First-principles data

Within r2SCAN+rVV10 with HSE06 band edges, a film of cubic PbSe(110) on orthorhombic LaYO3(001) is found to have a ΔEv (PbSe relative to LaYO3) of 1.90 eV and a ΔEc (PbSe relative to LaYO3) of -4.14 eV. hexagonal LaZn5(10-10) on orthorhombic Cu3Sn(001) was studied in r2SCAN+rVV10, where its work of separation equals 2.76 J/m^2, its shortest interfacial contact distance equals 2.35 Å and its contact potential across the interface equals -0.502 eV. rhombohedral LaAlO3(11-20) on cubic pyrochlore Ca2Nb2O7(110) was studied in r2SCAN+rVV10, where its work of separation equals 0.850 J/m^2, its shortest interfacial contact distance equals 1.89 Å and its interface dipole (ID) equals 1.04 eV. face-centered cubic Pt(111) on trigonal BaMg2Sb2(0001) was studied in r2SCAN+rVV10 (remark: this method failed a lab check: work of separation), where its work of separation equals 2.28 J/m^2. rhombohedral SmSI(0001) on tetragonal CuGaSe2(110) was studied in r2SCAN+rVV10, where its work of separation equals 0.187 J/m^2, its shortest interfacial contact distance equals 3.67 Å and its interface dipole (ID) equals -0.128 eV. Within r2SCAN+rVV10 with HSE06 band edges, a film of ferroelectric orthorhombic HfO2(110) on orthorhombic Gd3NbO7(100) (remark: 4f levels left out) is found to have a ΔEv (HfO2 relative to Gd3NbO7) of -0.767 eV and a ΔEc (HfO2 relative to Gd3NbO7) of 1.01 eV. fcc Cu(100) on orthorhombic ZnSiN2(100), fit 2 was studied in r2SCAN+rVV10, where its shortest interfacial contact distance equals 1.93 Å and its interface dipole (ID) equals -0.165 eV. Within r2SCAN+rVV10 with HSE06 band edges, Fm-3m PbS(100) on Pm-3m CsPbBr3(100) is found to have a ΔEv (PbS relative to CsPbBr3) of 0.164 eV and a ΔEc (PbS relative to CsPbBr3) of -0.414 eV. Within r2SCAN+rVV10 with HSE06 band edges, Fm-3m RbCl(110) on F-43m GaAs(110) is found to have a ΔEv (RbCl relative to GaAs) of -3.17 eV and a ΔEc (RbCl relative to GaAs) of 1.81 eV. a film of palmierite-type Sr3V2O8(0001) on hexagonal MoSe2(0001) was studied in r2SCAN+rVV10 with HSE06 band edges, where its ΔEv (Sr3V2O8 relative to MoSe2) equals -0.550 eV and its ΔEc (Sr3V2O8 relative to MoSe2) equals 3.28 eV. tetragonal Na2HgO2(001) on orthorhombic Rb2ZnCl4(001), fit 2 was studied in r2SCAN+rVV10, where its work of separation equals 0.266 J/m^2, its shortest interfacial contact distance equals 2.82 Å and its interface dipole (ID) equals -0.0871 eV. Within r2SCAN+rVV10, the magnesium zinc sulfide MgZn2S3 (Cmc2_1) is found to have a minimum directional electron effective mass of 0.22 m0, a heaviest principal electron mass of 0.25 m0, an energy separation to the next conduction band at the CBM of 0.93 eV, a minimum interband spacing to the next-higher band over near-edge electron states of 0.84 eV, an energy separation between the CBM and the opposite-spin conduction band edge of 0.00 eV and a smallest principal effective mass of holes of 1.36 m0.